Calculated properties

| formula | case | method | remark | E_sol, Sc from bixbyite Sc2O3, monoclinic HfO2 given off [eV per Sc] |
|---|---|---|---|---|
| freestanding Hf0.5Zr0.5O2 membrane with (001) faces and 6 cation layers, derived from the polar oIII polymorph (Pca2_1) | P ∥ c, Hf/Zr layer-ordered, 1×2 supercell, passivated by 2 OH⁻ on the +P face and 2 H⁺ on the −P face, 2 Sc_Hf + 1 V_O per 53 Å², dopants in the top cation layer of the +P face | one-shot HSE06 on r²SCAN+rVV10 orbitals and geometries | not checked against measurements; includes a lasting rearrangement of the host | 0.031 |